Within harmonic phonons (r²SCAN+U+rVV10, with PBEsol+U's Born charges), CuSiO3 [Pmma] is found to have a lowest optical phonon at Γ (negative if imaginary) by r2SCAN+U of 46 cm⁻¹, a highest phonon at Γ without the LO shift by r2SCAN+U of 1096 cm⁻¹, a lowest phonon among the waves that double the cell (negative if imaginary) by r2SCAN+U of 35 cm⁻¹ and a top of the phonon spectrum by r2SCAN+U of 1096 cm⁻¹.